Computed values

According to r2SCAN on r2SCAN+rVV10 geometries, the reaction Zr-O + H2O → Zr-OH + H-O of one molecule with one Zr-O bond in Zr$_{2}$Al$_{2}$O$_{7}$ glass (one bond selected for low E$_{TS}$, r = 2.18 Å, CN(attacked Zr) = 6 O, CN(leaving O) = 3 Zr, θ(Zr–O–Zr) = 104° and 133° relative to the bond) (remark: the same calculation in r2SCAN+rVV10 missed its lab check on reaction energies; a learned potential made the glass; other bonds change too; the search is unsure in glasses with a metal; the attacked bond doesn't fully break) has a ΔE$_{r}$ with respect to the isolated gas molecule and the empty glass host (exothermic if < 0) of -0.24 eV. According to optB88-vdW//rev-vdW-DF2, bond scission in SiBrCl* yielding SiBr* + Cl* on Si-terminated TiSi(210) (axes chosen so that b < c < a) (remark: not checked against measurements) has a reaction energy with each species adsorbed separately of -0.04 eV. At the rev-vdW-DF2 level, AlH$_{2}$(CH$_{2}$CHCH$_{2}$)(a) → AlH(CH$_{2}$CHCH$_{2}$)(a) + H(a) on CoAl(110)-Al/Co (remark: this method puts whole depositions too far uphill) shows a reaction energy with each species adsorbed separately of -0.23 eV. At the r2SCAN+rVV10//rev-vdW-DF2 level, the decomposition of surface-bound BCl$_{2}$ to surface-bound BCl and Cl on Ru(0001) with 23.6 coadsorbed B atoms per nm² (supercell area of 1.02 nm²) (remark: not checked against measurements; the surface itself rearranges; the layer has a lower arrangement that the search missed; the search may have missed a lower arrangement of the layer) shows a reaction energy with each species adsorbed separately of -0.62 eV. According to HSE06-D3(BJ)//r2SCAN+rVV10 with a CCSD(T) cluster correction, the reaction SnH2* → Sn* + H2(g) (elimination from an adsorbed fragment; the group's H leaves with one of its own H atoms) bridging neighbouring atoms of two dimers in one row (Si and Si) on otherwise H-passivated Si(001)-(2 × 1) surface (cell area 2.36 nm²) (remark: not checked against measurements) has an E(separated products) − E(initial state) of 0.15 eV and a reaction energy (to the adsorbed products, before desorption) of 0.48 eV. At the rev-vdW-DF2//r2SCAN+rVV10 level, the reaction MoCl5 → MoCl5* (between the inhibitors) at a full inhibitor layer of acetic acid (bound by AcOH → C2H3O2* + ½ H2; 6.7 per nm²), less one molecule per cell, on clean (111) facet of Cu (surface cell area 1.48 nm²) (remark: not checked against measurements; the inhibitors move aside, over an unknown barrier) shows a reaction energy with the products still adsorbed, referenced to the separated reactants of -1.53 eV. At the r2SCAN+rVV10//rev-vdW-DF2 level, the Langmuir–Hinshelwood step N(CH$_{3}$)$_{2}$* + HCOOH* → HN(CH$_{3}$)$_{2}$* + HCOO* on Mo(110) (remark: not checked against measurements) shows a reaction energy with each species adsorbed separately of -0.42 eV. According to rev-vdW-DF2, the reaction CH3C* + O* → CH2C* + OH* on Co(0001) (remark: not checked against measurements) has a reaction energy with each species adsorbed separately of 0.47 eV. According to RPBE//rev-vdW-DF2, splitting of CHCHCHCHC* into co-products CHCHCHC* and CH* on the (111) face of rhodium (remark: not checked against measurements) has a reaction energy with each species adsorbed separately of 0.12 eV. According to r2SCAN+rVV10//rev-vdW-DF2, Ta(NH)I_ads → Ta(HI)N_ads on TaN(10$\bar{1}$1) (ε phase, N surface termination) (remark: this method puts whole depositions too far uphill) has a reaction energy with each species adsorbed separately of 2.31 eV. At the optB88-vdW//rev-vdW-DF2 level, surface decomposition of H$_{2}$O* to OH* + H* on the Si termination of NbSi$_{2}$(10$\bar{1}$2) (remark: not checked against measurements) shows a reaction energy with each species adsorbed separately of -1.25 eV. According to r2SCAN+rVV10, the reaction O-H* + Hf(MeCp)2Me(OMe) → O-Hf(MeCp)2(OMe)* + CH4 (Hf(MeCp)2Me(OMe) = methoxo(methyl)bis(methylcyclopentadienyl)hafnium) at a full inhibitor layer of acetic acid (bound by AcOH + OH* → C2H3O2* + H2O; 6.7 per nm²), less one molecule per cell, on amorphous HfO2 with 6.7 OH per nm² (1.19 nm² cell) (remark: not checked against measurements; a surface atom is drawn up, over an unknown barrier; one patch of a glass that a learned potential made) has a reaction energy with the products still adsorbed, referenced to the separated reactants of -1.52 eV and an overall reaction energy, separated reactants to separated products of -1.33 eV.